Computed values

| formula | symmetry | functional | remark | ΔHf [eV atom⁻¹] |
|---|---|---|---|---|
| BiSb₃Te₆ | Imm2 | AM05 | doubtful: it includes the strain energy of another functional's geometry | -0.02 |
| Ti₂Se₃ | R3̄c | r2SCAN meta-GGA | - | -1.31 |
| K₆AsBi | P6̄m2 | optB88-vdW | doubtful: it includes the strain energy of another functional's geometry | -0.44 |
| Rb₂In₂PoTe | P1̄ | BEEF-vdW | doubtful: it includes the strain energy of another functional's geometry | -0.63 |
| Ba₃Sr₂Ca | Pm | DFT (PBEsol) | - | 0.02 |
| Fr₈HfZrTe₈ | Amm2 | r2SCAN meta-GGA | - | -1.23 |
| ZrAuIn | F4̄3m | r2SCAN+SOC | doubtful: it includes the strain energy of another functional's geometry | -0.66 |
| beta′-Mg₉Si₅ | - | HSE06 hybrid DFT | - | -0.13 |
| Cu₄Zn₂SnPbS₈ | Pm | WC | - | -0.47 |
| BeTlSbCl6 | P3 | HSE06 hybrid DFT | doubtful: it includes the strain energy of another functional's geometry | -1.11 |
| BeZnSi₂As₄ | I4̄ | DFT (PBEsol) | - | -0.17 |
| AuCuGe₄P₄ | P2/c | DFT (PBEsol) | - | 0.10 |
| Zr2PtGe2 | P4/mbm | r2SCAN meta-GGA | - | -0.90 |
| Na4CdAs2 | R-3m | DFT (PBEsol) | - | -0.35 |
| W₂RuSe₄ | P1̄ | HSE06 hybrid DFT | - | -0.58 |
| CuAgP₂Se₂ | Pmc2₁ | WC | doubtful: it includes the strain energy of another functional's geometry | -0.06 |